Calculated properties

Cr4NbN [P4/nmm] by r2SCAN → surface energy of the lowest termination of the easiest face 1.16 J/m², work function of the lowest termination of the easiest face 2.65 eV
Al4La7CsSi4As2Te2 [R-3m] by r2SCAN+rVV10 → surface energy of the lowest termination of the easiest face 0.50 J/m²
Sc29Y2BaS32 [P4/mmm] by r2SCAN → surface energy of the lowest termination of the easiest face 0.58 J/m²
RaLa9Ge2S8 [P4/nmm] by r2SCAN → surface energy of the lowest termination of the easiest face 0.38 J/m², work function of the lowest termination of the easiest face 2.31 eV
Y5ON4 [I4/m] by r2SCAN → surface energy of the lowest termination of the easiest face 1.17 J/m², work function of the lowest termination of the easiest face 2.25 eV
LaAg7Al5 [Imm2] by r2SCAN → surface energy of the lowest termination of the easiest face 0.72 J/m², work function of the lowest termination of the easiest face 4.11 eV, share of Al in the easiest face as seen from above 59 %
Ru2Sc3BaGe [I4/mmm] by r2SCAN → surface energy of the lowest termination of the easiest face 0.21 J/m², work function of the lowest termination of the easiest face 2.39 eV
LaBa2O3 [Immm] by r2SCAN → surface energy of the lowest termination of the easiest face 0.47 J/m², work function of the lowest termination of the easiest face 2.68 eV
BaLa7As6TeS [Pmmm] by r2SCAN+rVV10 → surface energy of the lowest termination of the easiest face 0.52 J/m², work function of the lowest termination of the easiest face 1.32 eV
Ir3La3CsSi10 [Pmmn] by r2SCAN → surface energy of the lowest termination of the easiest face 0.03 J/m², work function of the lowest termination of the easiest face 1.33 eV
YSrS2 [P4/nmm] by r2SCAN+rVV10 → surface energy of the lowest termination of the easiest face 0.55 J/m², work function of the lowest termination of the easiest face 1.43 eV
Zr31Sc8Ba [P-6m2] by r2SCAN → surface energy of the lowest termination of the easiest face 0.70 J/m², work function of the lowest termination of the easiest face 1.89 eV
Sc2YSr2O6 [I4/mmm] by r2SCAN → surface energy of the lowest termination of the easiest face 0.32 J/m², work function of the lowest termination of the easiest face 2.59 eV
La2Al2B9 [I4/mmm], element: Al by PBEsol → surface energy of the lowest termination of the easiest face 1.21 J/m², work function of the lowest termination of the easiest face 3.02 eV, share of Al in the easiest face as seen from above 77 %
Y3O2 [P63/mmc] by r2SCAN → surface energy of the lowest termination of the easiest face 0.69 J/m², work function of the lowest termination of the easiest face 2.16 eV
Y2CaO2 [I4/mmm] by r2SCAN+rVV10 → surface energy of the lowest termination of the easiest face 0.65 J/m², work function of the lowest termination of the easiest face 3.25 eV
AuCu5Pt14Na9Rb [C2/m] by r2SCAN → surface energy of the lowest termination of the easiest face 0.07 J/m², work function of the lowest termination of the easiest face 1.22 eV
V8MnAl [P4/m], element: Al by r2SCAN → surface energy of the lowest termination of the easiest face 2.39 J/m²
Ti4HfBa2O7N2 [I4/mmm] by r2SCAN → surface energy of the lowest termination of the easiest face 0.56 J/m², work function of the lowest termination of the easiest face 1.21 eV
ZrSc8N9 [I4/mmm] by r2SCAN → surface energy of the lowest termination of the easiest face 1.41 J/m²
ZnAu3Ba2 [P6/mmm] by r2SCAN → surface energy of the lowest termination of the easiest face 0.49 J/m²
Hf12La5BaN18 [C2/m] by r2SCAN → surface energy of the lowest termination of the easiest face 0.78 J/m², work function of the lowest termination of the easiest face 2.95 eV
CsLaRu4As4 [P4/mmm] by PBEsol → surface energy of the lowest termination of the easiest face 0.15 J/m², work function of the lowest termination of the easiest face 1.78 eV
Al2Fe9B9 [Cmcm] by r2SCAN → surface energy of the lowest termination of the easiest face 2.05 J/m², work function of the lowest termination of the easiest face 4.02 eV